Computed values

Crystal, Symmetry, Theory, Result
monoclinic CoNi2RhIr, P2_1/m, DFT-r2SCAN, C11 357 GPa; C12 199 GPa; C13 155 GPa; C22 339 GPa; C23 173 GPa; C33 410 GPa
Be(NH3)2F2, P21/c, r2SCAN+rVV10, C44 5.5 GPa; C55 12.0 GPa; C66 10.4 GPa; C15 3.1 GPa; C25 -1.6 GPa; C35 7.6 GPa